Simulation summary

Mg2Si (Fm-3m) | GGA-PBEsol | TO phonon at Γ: 280 cm⁻¹; vs experiment: zone-centre TO phonon 267 cm⁻¹ (fluorite, infrared-active F1u mode)
rocksalt LiH | vdW-DF-cx | TO phonon at Γ: 599 cm⁻¹; vs experiment: zone-centre TO phonon 590 cm⁻¹ (not a low-temperature value)
inverse spinel Fe$_{2}$MgO$_{4}$ (Imma, orthorhombic) | PBE0 (remark: the highest polar mode's) | TO phonon at Γ: 693 cm⁻¹
zinc-blende HgSe (F-43m) | BLYP | TO phonon at Γ: 96.3 cm⁻¹; vs experiment: zone-centre TO phonon 121 cm⁻¹ (cubic)
Al$_{2}$Mg$_{3}$Si$_{3}$O$_{12}$ garnet | revPBE+D3 (remark: the highest polar mode's) | TO phonon at Γ: 955 cm⁻¹
CsCl-type CsBr (Pm$\bar{3}$m, cubic) | revPBE+D3 | TO phonon at Γ: 61.3 cm⁻¹; vs experiment: zone-centre TO phonon 73 cm⁻¹ (CsCl type, infrared reflectivity oscillator fit)
ceria (CeO$_{2}$) (Fm$\bar{3}$m, cubic) | r²SCAN+rVV10 | TO phonon at Γ: 276 cm⁻¹; vs experiment: zone-centre TO phonon 274 cm⁻¹ (F1u mode)
rock-salt NaBr (Fm-3m) | rVV10 | TO phonon at Γ: 141 cm⁻¹; vs experiment: zone-centre TO phonon 132.7 cm⁻¹
wulfenite (PbMoO4) (I41/a) | r²SCAN+D3 (remark: D3 may have made this false; the highest polar mode's) | TO phonon at Γ: 769 cm⁻¹
tetragonal TmPO$_{4}$ (I4$_{1}$/amd, tetragonal) | r²SCAN0 (remark: the highest polar mode's) | TO phonon at Γ: 1108 cm⁻¹
rocksalt EuSe (Fm$\bar{3}$m, cubic) | PBE+D3 | TO phonon at Γ: 148 cm⁻¹; vs experiment: zone-centre TO phonon 127.8 cm⁻¹ (cubic, 300 K, IR measurement)
cubic CaF$_{2}$ (Fm$\bar{3}$m, cubic) | vdW-DF2 | TO phonon at Γ: 245 cm⁻¹; vs experiment: zone-centre TO phonon 266 cm⁻¹ (fluorite, F1u mode, infrared)
cubic SrF2 (Fm-3m) | MS2 | TO phonon at Γ: 224 cm⁻¹; vs experiment: zone-centre TO phonon 217 cm⁻¹ (fluorite, F1u mode, infrared)
B1 CdO | LDA | TO phonon at Γ: 269 cm⁻¹; vs experiment: zone-centre TO phonon 270 cm⁻¹ (cubic)
orthorhombic Li$_{2}$GeO$_{3}$ (Cmc2$_{1}$, orthorhombic) | r²SCAN+D3 (remark: the highest polar mode's) | TO phonon at Γ: 817 cm⁻¹
InSb | LDA | TO phonon at Γ: 178 cm⁻¹; vs experiment: zone-centre TO phonon 22.9 meV (zinc blende, single crystal, 300 K)
rocksalt AgF | LDA | TO phonon at Γ: 211 cm⁻¹; vs experiment: zone-centre TO phonon 5.1 THz (NaCl structure)
HgTe (F-43m) | r²SCAN+D3 | TO phonon at Γ: 105 cm⁻¹; vs experiment: zone-centre TO phonon 119 cm⁻¹ (zincblende, 77 K)
monoclinic CuBa$_{2}$TeO$_{6}$ (C2/m, monoclinic) | r²SCAN+D3 (remark: the highest polar mode's) | TO phonon at Γ: 705 cm⁻¹
chalcopyrite GaAgS$_{2}$ (I$\bar{4}$2d, tetragonal) | r²SCAN+rVV10 (remark: the highest polar mode's) | TO phonon at Γ: 367 cm⁻¹
Cr2O3 (R-3c) | revPBE+D3 (remark: the highest polar mode's) | TO phonon at Γ: 608 cm⁻¹
monoclinic YK$_{3}$F$_{6}$ | r²SCAN+rVV10 (remark: the highest polar mode's) | TO phonon at Γ: 419 cm⁻¹
double perovskite Cs2NaFeCl6 (Fm-3m) | HSE06+D3 (remark: the highest polar mode's) | TO phonon at Γ: 264 cm⁻¹
AlN | GGA-PBEsol (remark: the highest polar mode's) | TO phonon at Γ: 662 cm⁻¹; vs experiment: zone-centre TO phonon 672 cm⁻¹ (wurtzite, E1 (E perpendicular to c))
tetragonal ErPO$_{4}$ | r²SCANh (remark: the highest polar mode's) | TO phonon at Γ: 1082 cm⁻¹
cubic TlCl (Pm$\bar{3}$m, cubic) | r²SCAN-L | TO phonon at Γ: 48.8 cm⁻¹; vs experiment: zone-centre TO phonon 63 cm⁻¹ (infrared reflectivity oscillator fit)
cubic MoAg$_{2}$O$_{4}$ (Fd$\bar{3}$m, cubic) | GGA-PBE (remark: the highest polar mode's) | TO phonon at Γ: 751 cm⁻¹
GaAs | SCAN | TO phonon at Γ: 267 cm⁻¹; vs experiment: zone-centre TO phonon 267 cm⁻¹ (zincblende, neutron scattering)
rocksalt MgS | r²SCAN-L | TO phonon at Γ: 241 cm⁻¹; vs experiment: zone-centre TO phonon 237 cm⁻¹ (NaCl type)
orthorhombic MoO$_{3}$ | PBE0 (remark: it relaxed far from the starting structure; the highest polar mode's) | TO phonon at Γ: 1104 cm⁻¹
GaN | GGA-PBEsol (remark: the highest polar mode's) | TO phonon at Γ: 545 cm⁻¹; vs experiment: zone-centre TO phonon 559 cm⁻¹ (wurtzite, E1)
InTe (Fm-3m) | LAK | TO phonon at Γ: 57.5 cm⁻¹